Simulation summary

Crystal & Symmetry & Method & Result \\
\hline
Ge$_{2}$O$_{6}$Ti & C2/c, #15 & r2SCAN & d$_{NN}$(Ge–O) 1.73 Å; d$_{NN}$(Ti–O) 1.82 Å \\
Ge$_{14}$P$_{3}$Si$_{15}$ & P1, #1 & r2SCAN & number of 4s electrons per germanium atom in filled states 1.3; germanium 4s band centre (filled states only, Fermi level at zero) -10.08 eV; number of 4p electrons per germanium atom in filled states 2.7; germanium 4p band centre (filled states only, Fermi level at zero) -4.66 eV; number of 3p electrons per silicon atom in filled states 2.7; silicon 3p band centre (filled states only, Fermi level at zero) -4.97 eV \\